Simulation summary

crystal	space group	system	theory	distance between the Fe-Fe neighbours that the load stretches most (at 0% shear strain) [Å]	distance between the Fe-Fe neighbours that the load stretches most (at 1.4% shear strain) [Å]	distance between the Fe-Fe neighbours that the load stretches most (at 3.5% shear strain) [Å]	distance between the Fe-Fe neighbours that the load stretches most (at 7% shear strain) [Å]	distance between the Fe-Fe neighbours that the load stretches most (at 10.5% shear strain) [Å]	distance between the Fe-Fe neighbours that the load stretches most (at 14% shear strain) [Å]
Fe (iron)	#229	pure shear stress on the (110) plane in the [11̄0] direction	PBEsol	2.788	2.808	2.839	2.895	2.955	3.021